Computed values

Formula & Space group & Functional & Formation energy per atom [eV atom⁻¹] & experiment \\
\hline
Ti$_3$N$_2$ & Immm & PBEsol & -1.68 & - \\
YHO & Pnma & r2SCAN+D4 & -2.54 & - \\
PdCs$_2$H$_4$ & I4/mmm & r²SCAN & -0.35 & - \\
Nb$_5$S & Amm2 & PBE & -0.31 & - \\
InAu$_5$Ac & I$\bar{4}$m2 & r²SCAN & -0.57 & - \\
CsPb2Nb3O10 & P4/mmm & HSE06 & -2.32 & - \\
Tl2CdSiTe4 & I-42m & PBEsol & -0.24 & - \\
ThO2 & Fm-3m & HSE06 & -4.03 & formation enthalpy -291.6 kcal/mol (298 K) \\
InHgTlTe$_4$ & I$\bar{4}$ & r²SCAN & -0.29 & - \\
Pd$_2$B & P$\bar{3}$m1 & r²SCAN & -0.18 & - \\
Ga$_2$SiS$_5$ & Imm2 & r²SCAN & -0.76 & - \\
Li2CdZn & F-43m & r2SCAN+rVV10 & -0.20 & - \\